DFT results

r2SCAN predicts that a thin (10-10)-oriented layer of Ga4MgSr (slab thickness of about 12 Å, surface indexed in the ordered cell) (remark: doubtful) has an average DOS within approximately ±0.2 eV of the Fermi level of 0.366 states/eV per atom.

HSE06 predicts that ScAu2AgGa2 [P-3m1] (remark: doubtful: it includes the strain energy of another functional's geometry) has a ΔHf of -0.5 eV atom⁻¹.

HSE06 gives a substitutional Mo impurity at the Nb site (MoNb) in ZnNbSc2 [No. 123] (on 1 of 8 sublattice sites) (remark: doubtful: the average over energy may be far from the value at the Fermi level itself, and can even change the other way) an average DOS within approximately ±0.4 eV of the Fermi level of 0.612 states/eV per atom.

HISS gives Nb2Hf2CN3 [No. 10] a calculated band gap of 0.0 eV.

rev-vdW-DF2 gives a substitutional Pt impurity at the Pd site (PtPd) in antiperovskite Cu3PdN (on 1 of 8 sublattice sites) an average DOS within approximately ±0.4 eV of the Fermi level of 0.136 states/eV per atom.

r2SCAN gives Pt2VS4Te2 [No. 12] (remark: doubtful: it includes the strain energy of another functional's geometry) a ΔHf of -0.5 eV atom⁻¹.

r2SCAN predicts that Hg2Cd3Se5 [No. 44] has a volume per atom of 29 Å³ per atom.

r²SCAN+D3(BJ) gives W6Mg12O29N [No. 8] a calculated largest spacing between adjacent energy levels near the Fermi level of 2.064 eV and a calculated energy of the lowest unoccupied state relative to the highest occupied state of 2.064 eV.